DFT results

| Compound | Space group | Theory | Remark | E_mix (ref. GaN and GaSb, both P63mc) [meV atom⁻¹] |
|---|---|---|---|---|
| Ga3Sb2N | Cmc21 | HSE06 | doubtful: it includes the strain energy of another functional's geometry | 204.4 |